{"compound": "InGaZnO4 (amorphous, quench rate = 3 K/ps)", "system": "O atom (bonded to 1 In, 1 Ga and 2 Zn; 2.78 Å from the defect) at an O vacancy holding one H (charge -1; as H on metal; the missing O was bonded to 3 Ga; nearest metals Ga at 1.9 Å, Ga at 2.4 Å, Ga at 2.5 Å, Ga at 2.7 Å and Zn at 3.4 Å)", "method": "HSE06 on r²SCAN geometries", "remark": "such values missed their lab check; a learned potential made the glass; it may ionize in a larger cell; metals trap two of the electrons, and in HSE06 such forms are almost never as stable as charge +1", "C_Q(¹⁷O) [MHz]": -3.85}